Task: estimate the TASK result for indium monosulfide (#58) (+3% uniaxial strain parallel to [100]) (remark: doubtful).
Answer: orientationally averaged effective hole mass (harmonic average) 0.694 m₀

Q: What does optB88-vdW give for CaTlO3 (#221) (remark: without LO-TO splitting)?
A: The highest-frequency Γ mode without LO–TO splitting is 661 cm⁻¹.